Calculated properties

C19H11Cl2MnN3 (P-1) / r2SCAN+rVV10 / Mn-site V_zz: -3.32 ×10²¹ V/m² / asymmetry parameter of the electric field gradient at Mn: 0.39 / magnitude of the Mn quadrupole coupling constant: 26.5 MHz / highest-frequency Mn NQR line: 7.73 MHz
rhombohedral Cs3Y3HfS8 (R-3m, No. 166) / r2SCAN+rVV10 / Hf-site V_zz: 2.97 ×10²¹ V/m² / asymmetry parameter of the electric field gradient at Hf: 0.00 / magnitude of the Hf quadrupole coupling constant: 242 MHz / highest-frequency Hf NQR line: 51.9 MHz
EuRhF6 (Fm-3m) / r²SCAN / Rh-site V_zz: 1.90 ×10²¹ V/m² / asymmetry parameter of the electric field gradient at Rh: 0.00 / F-site V_zz: 15.6 ×10²¹ V/m² / asymmetry parameter of the electric field gradient at F: 0.04
monoclinic Sr2GeTe2S2 (P2_1/m, No. 11) / r2SCAN+rVV10 / Ge-site V_zz: -1.45 ×10²¹ V/m² / asymmetry parameter of the electric field gradient at Ge: 0.15 / magnitude of the Ge quadrupole coupling constant: 6.87 MHz / highest-frequency Ge NQR line: 1.14 MHz / S-site V_zz: 12.6 ×10²¹ V/m² / asymmetry parameter of the electric field gradient at S: 0.10
rhombohedral ordered Sn0.75Ge0.25Br2 (R-3m, No. 166) / r2SCAN+rVV10 / Sn-site V_zz: 2.29 ×10²¹ V/m² / asymmetry parameter of the electric field gradient at Sn: 0.10 / Ge-site V_zz: 0.56 ×10²¹ V/m² / asymmetry parameter of the electric field gradient at Ge: 0.00 / magnitude of the Ge quadrupole coupling constant: 2.65 MHz / highest-frequency Ge NQR line: 0.441 MHz
rhombohedral NaCaBr3 (R-3, No. 148) / r2SCAN+rVV10 / Na-site V_zz: 0.134 ×10²¹ V/m² / asymmetry parameter of the electric field gradient at Na: 0.00 / magnitude of the Na quadrupole coupling constant: 0.336 MHz / highest-frequency Na NQR line: 0.168 MHz / Ca-site V_zz: 0.182 ×10²¹ V/m² / asymmetry parameter of the electric field gradient at Ca: 0.00
tetragonal ScTiCu4Al2 (I4_1/amd, No. 141) / r²SCAN / Sc-site V_zz: 0.18 ×10²¹ V/m² / asymmetry parameter of the electric field gradient at Sc: 0.00 / magnitude of the Sc quadrupole coupling constant: 0.956 MHz / highest-frequency Sc NQR line: 0.205 MHz / Ti-site V_zz: -0.18 ×10²¹ V/m² / asymmetry parameter of the electric field gradient at Ti: 0.00
monoclinic Ca3Ga4Ge2 (C2/m, No. 12) / r²SCAN / Ge-site V_zz: -3.93 ×10²¹ V/m² / asymmetry parameter of the electric field gradient at Ge: 0.00 / magnitude of the Ge quadrupole coupling constant: 18.6 MHz / highest-frequency Ge NQR line: 3.11 MHz